DFT results

clean amorphous HfO2, inhibitor layer of (dimethylamino)trimethylsilane (bound by SiMe3(NMe2) → SiC3H9* + C2H6N*), simulation cell cross-section 1.19 nm²
functional: r²SCAN+rVV10
remark: this method missed its lab check on layers' densities and losses; one more molecule would fit; one patch of a glass that a learned potential made; sensitive to the site
saturation density of molecules, until sites are exhausted or further molecules bind over 0.8 eV more weakly than the first: 0.8 molecules per nm²

bare platinum(111), inhibitor layer of acetic acid (bound by AcOH → C2H3O2* + ½ H2), simulation cell cross-section 1.67 nm²
functional: rev-vdW-DF2//r²SCAN+rVV10
remark: r2SCAN+rVV10 missed its lab check on layers' densities and losses
saturation density of molecules, until sites are exhausted or further molecules bind over 0.5 eV more weakly than the first: 7.2 molecules per nm²

bare Cu(111), inhibitor layer of benzotriazole (bound by benzotriazole → C6H4N3* + ½ H2), 1.48 nm² cell
functional: RPBE//r²SCAN+rVV10
remark: r2SCAN+rVV10 missed its lab check on layers' densities and losses
saturation density of molecules, until sites are exhausted or further molecules bind over 0.7 eV more weakly than the first: 4.0 molecules per nm²

amorphous Si3N4, surface groups: 4.3 NH2/nm² + 4.3 NH/nm², inhibitor layer of CF3C2H4SH (bound by CF3C2H4SH + NH2* → C3H4SF3* + NH3), simulation cell cross-section 1.16 nm²
functional: ωB97M-V//r²SCAN+rVV10
remark: r2SCAN+rVV10 missed its lab check on layers' densities and losses; one patch of a glass that a learned potential made; the slab has a lower form; this layer may not form
saturation density of molecules, until sites are exhausted or further molecules bind over 0.6 eV more weakly than the first: 3.4 molecules per nm²